formula	space group	system	theory	result
GaTa2	I4/mmm, #139	-	N12	density of states within about 0.4 eV of the Fermi level 0.801 states/eV per atom
CrRu3(11-20) slab	P-6m2, #187	film 5.3 angstroms in thickness	SevenNet-l3i5 (machine-learned potential)	surface energy 2.6 J/m²